Be4FeRu3Si4 (Imm2); PBEsol (remark: doubtful: it relaxed to a cell whose proportions differ from the given one's by over 8%); enthalpy of formation: -0.57 eV atom⁻¹
rhombohedral Sr2RuGa (R3m); HSE03; cell volume per atom: 33.0 Å³/atom
Hf2Pt9Ga (P4/mmm), neutral Pt vacancy (site 2 of 4), 24-atom cell; rMS-RPBEl; average DOS within approximately ±0.4 eV of the Fermi level: 0.371 states/eV per atom
monoclinic KAs2 (C2/m), cesium incorporated on the potassium sublattice (CsK), 1/12 substitution; rev-vdW-DF2 (remark: doubtful: it includes the strain energy of another functional's geometry); substitution energy E_sub: 0.07 eV
rhombohedral Pt3Ni4(11-20) surface (R3m), film thickness 5.3 Å; r²SCAN; net magnetic moment μ: 0.67 μB per atom
tetragonal AlBAs2 (P-4m2), selenium incorporated on the arsenic sublattice (SeAs) (next to 2 Al and 2 B), 1/16 substitution; r²SCAN+D3(BJ)-ATM+SOC (remark: doubtful); substitution energy E_sub: 0.71 eV
monoclinic Ni2Cu3Ag3Al2 (Pm); WC; average DOS within approximately ±0.4 eV of the Fermi level: 0.637 states/eV per atom; spin polarisation in the vicinity of the Fermi level: -17.17 %; largest on-site spin moment: 0.237 Bohr magnetons; energy of mixing ΔE_mix (reference states: NiCu3Al and NiAg3Al, both in space group R3m): 34.91 meV/atom
orthorhombic ScTiCu4Al2 (Fddd), neutral copper vacancy defect (VCu), 32-atom cell, μi = μi(pure element); HSE06 (remark: doubtful: it includes the strain energy of another functional's geometry); defect formation enthalpy ΔHf: 0.91 eV
rhombohedral Fe2O3 (R-3c), bromine incorporated on the oxygen sublattice (BrO), 1/24 substitution; HISS (remark: doubtful: the cells may be in different spin or electronic states, so their differences needn't come from the stated change); cell spin magnetic moment: 55 Bohr magnetons
rhombohedral CaScAu4Al2 (R-3m), tin incorporated on the aluminum sublattice (SnAl), 1/8 substitution; vdW-DF-cx (remark: doubtful: it includes the strain energy of another functional's geometry); substitution energy E_sub: 0.21 eV
monoclinic Zr2Ti2N3 (C2/m); MS0 (remark: doubtful: it includes the strain energy of another functional's geometry); enthalpy of formation: -1.66 eV atom⁻¹
Fe2Co3Ge (P-3m1), (10-10) surface, 13.8 Å film; HISS (remark: doubtful: it includes the strain energy of another functional's geometry); γ_surf: 2.66 J/m^2
orthorhombic SrPtIn4(110) surface (Cmcm), film thickness 13.2 Å; BEEF-vdW; electron work function: 3.69 eV
triclinic ordered RaI0.5Br3.5 (P1); PBEsol; enthalpy of formation: -1.49 eV atom⁻¹
rhombohedral Fe2Co3 (R-3m); SevenNet-l3i5 (machine-learned potential); cell volume per atom: 11.1 Å³/atom
Rb2AgCoCl6 (Fm-3m), O substituting for Cl, 1 in 24; MS1 (remark: doubtful: the run may have ended in a false, metastable or unconverged electronic or spin state); cell spin magnetic moment: 9 Bohr magnetons; largest on-site spin moment: 2.300 Bohr magnetons